orthorhombic Sr2Ru4Ge2AsP in Amm2 by MACE-MPA-0 (machine-learned potential) → lowest Γ-point phonon frequency excluding acoustic modes (imaginary reported as negative) 86.24 1/cm